First-principles data

Formula	Case	Method	Remark	Energy of the crystal that it was cut from relative to the bulk α (corundum, R-3c) phase [meV per cation]
a free-standing (001) film of 2 cation layers cut from θ (C2/m) Al2O3	indexed on a 11.8 × 2.9 × 5.6 Å cell, bare	r2SCAN on r2SCAN+rVV10 geometries	not checked against measurements	54.6